Calculated properties

YPdP (P63/mmc), biaxial ε∥ = +3%, (0001) plane / DFT-r2SCAN / ΔE vs. the undeformed cell 25.25 meV/atom / direction-averaged in-plane stress σip (positive for tension) 7.192 GPa
La4Ga3Si5 (Cm), same cell size and shape as Sc4Ga3Si5 / r2SCAN+SOC / density of states N(E) averaged over approximately EF ± 0.4 eV 0.521 states/eV per atom
CsLiZnO2 (P3m1) / MACE-MPA-0 (machine-learned potential) (remark: without LO-TO splitting) / highest optical phonon frequency at Γ 500 cm-1
GeSiC2 (P-4m2), at 2.5 GPa / DFT-r2SCAN / average volume per atom 11 Å³ per atom
Pt2SeS (Fmmm) / DFT-HSE06 (remark: doubtful: two programs disagree under PBEsol) / calculated VBM–CBM gap 1.4 eV
K4PdP2S8 (P-1) / B3LYP / average volume per atom 29 Å³ per atom
LuNiCuZn (R3m) / DFT (LDA) / density of states N(E) averaged over approximately EF ± 0.2 eV 0.508 states/eV per atom / average band velocity magnitude at EF 5.710 10⁵ m/s
Cs2Rb2MgCd3P4 (Fmm2) / DFT-PBEsol / CBM effective mass 0.19 m_0
Y3AlGeO8 (Cm) / DFT-PBEsol / average volume per atom 13 Å³ per atom
Hf2Sn2Se3S5 (Cm) / rVV10 / heat of formation -1.0 eV per atom
Sc4SnO8 (C2/m) / DFT-PBEsol (remark: doubtful) / directionally averaged hole effective mass (harmonic mean) 4.113 m_0
ScTlSnBr6 (P312), -1.5% uniaxial strain along [1-100] / DFT-r2SCAN (remark: without LO-TO splitting) / highest optical phonon frequency at Γ 228 cm-1
AgCuIn2S4 (I-4) / DFT-PBEsol (remark: without LO-TO splitting) / highest optical phonon frequency at Γ 315 cm-1
BaMgZrSe4 (P4/nbm), biaxial ε∥ = +0.8%, (001) plane / DFT-PBEsol / static dielectric constant ε0 9
PdSe2 (P21/c), -1% biaxial strain in the (001) plane / rVV10 / distance from Pd to its farthest first-shell neighbor 2.515 Å / strain along the (001) plane normal 2.324 %
MnCo (Pmma) / DFT-r2SCAN / lattice parameter along the a axis 3.891 Å / unit cell dimension b 2.413 Å / unit cell dimension c 4.287 Å / calculated density 9.397 g cm⁻³ / average nearest-neighbor distance 2.393 Å / shortest Mn nearest-neighbour distance 2.391 Å
BaAu2AgZn2 (C2/m) / r2SCAN+D3(BJ) / density of states N(E) averaged over approximately EF ± 0.4 eV 0.343 states/eV per atom
MgPd2Al (Fm-3m) / DFT-HSE06 / density of states N(E) averaged over approximately EF ± 0.2 eV 0.312 states/eV per atom
TaCr2Mn (F-43m) / AM05 (remark: without LO-TO splitting) / highest optical phonon frequency at Γ 285 cm-1
LiTaIrGa (F-43m), on the lattice of LiTaIrAl / DFT-HSE06 / calculated VBM–CBM gap 1.5 eV
Sr2PdH4 (I4/mmm) / PET-MAD-S 1.6 (machine-learned potential) / lowest q = 0 optical phonon frequency ν_opt (minus sign if imaginary) 94.39 cm-1
Sn5SSe3Te (R3m), -0.75% uniaxial deformation along [0001] / DFT-PBEsol (remark: without LO-TO splitting) / highest optical phonon frequency at Γ 200 cm-1
RhAsTe (P213) / DFT (LDA) (remark: doubtful) / static dielectric constant ε0 31
MnIr5 (P2/m) / DFT-r2SCAN / lattice parameter along the a axis 3.824 Å / unit cell dimension b 3.824 Å / unit cell dimension c 6.065 Å / calculated density 20.05 g cm⁻³ / average nearest-neighbor distance 2.703 Å / average distance between Mn and its 12 nearest neighbours 2.707 Å
In2NSb (R3m) / DFT-PBEsol / heat of formation 0.1 eV per atom
Zr3S4Te2 (P3m1), -1% biaxial strain in the (0001) plane / rVV10 / density of states N(E) averaged over approximately EF ± 0.2 eV 0.293 states/eV per atom / ΔE vs. the undeformed cell 2.147 meV/atom / direction-averaged in-plane stress σip (positive for tension) -1.225 GPa
NaSrIrH6 (P3m1) / RPA@r2SCAN / heat of formation -0.5 eV per atom
Pb3HgSe4 (P4/mmm) / GFN1-xTB (tight binding) / polycrystalline shear modulus in the Voigt-Reuss-Hill approximation 43.15 GPa / aggregate Young's modulus Y (VRH) 111.2 GPa / second-order elastic constant C11 145.8 GPa / second-order elastic constant C12 109.2 GPa / second-order elastic constant C13 10.47 GPa / second-order elastic constant C33 235.0 GPa
Ag5Y (P4/mmm) / BEEF-vdW / average volume per atom 21 Å³ per atom
YScAl2N4 (P2/m) / PET-MAD-S 1.6 (machine-learned potential) / average volume per atom 11 Å³ per atom
YZr3N4 (Cmmm) / LDA (VWN) / density of states N(E) averaged over approximately EF ± 0.2 eV 0.280 states/eV per atom
V2CrMo2 (I4mm) / DFT-r2SCAN / density of states N(E) averaged over approximately EF ± 0.4 eV 0.673 states/eV per atom / highest zone-center phonon frequency of the computed cell 316.5 cm-1 / energy relative to the composition-weighted average of V2Cr3 and V2Mo3 in their I4/mmm forms 26.63 meV/atom